Computed values

compound	space group	case	theory	remark	result
ordered BaZr0.5Ti0.5O3	Fm-3m	-	PBE	-	cell volume per atom 14 Å³ per atom
NbTiCa2O6	P4/mmm	-	LAK	doubtful: it includes the strain energy of another functional's geometry	E_f -3.3 eV per atom
InS	-	sheet	PBE	without LO-TO splitting	highest optical phonon frequency at Γ 277 1/cm
Ni2CoRu	Cc	-1.2% uniaxial deformation along [100]	PBE	-	magnetization M 0.7 μB/atom
TlCr2	I4/mmm	+1.5% biaxial strain parallel to (001)	PET-MAD-S 1.6 (machine-learned potential)	-	total energy per atom referenced to zero strain 4.167 meV/atom; average in-plane normal stress (+ tensile, − compressive) 3.005 GPa
PAsO4	Cmcm	-	SevenNet-0 (machine-learned potential)	-	lowest ω_opt(Γ) (< 0 if imaginary) -260.0 1/cm
InGaSe2	-	sheet	rev-vdW-DF2	doubtful	electron affinity (EA) 4.8 eV
ordered ZnS0.5Se0.5	P3m1	+1% biaxial strain parallel to (0001)	HSE06	-	calculated min. direct gap 2.421 eV